DFT results

monoclinic ZrO2 (P21/c), Ta on Zr's site next to a vacancy of O, charge +1, on the O site with 4 Zr at 2.15 to 2.27 Å, atom: Zr with 6 O at 2.05 to 2.25 Å, 2.2 Å from the defect / r²SCAN (remark: the vacancy's electrons may be shared out unevenly) / net Bader charge on Zr in the ground state 2.28 e / change in Zr Bader charge relative to the perfect crystal -0.38 e